We ran optB88-vdW//rev-vdW-DF2 on cyclo[CH(SiH3)CHCHCHCH] adsorbed on Co/Si-terminated CoSi(100) (remark: the same calculation in rev-vdW-DF2 missed its lab check on binding energies; some starts fell apart, so it may be short-lived) and found that its Gibbs adsorption energy within the harmonic approximation at 200 °C and 10 Pa is -0.60 eV, its Gibbs adsorption energy within the harmonic approximation at 300 °C and 10 Pa is -0.31 eV and its Gibbs adsorption energy within the harmonic approximation at 400 °C and 10 Pa is -0.02 eV.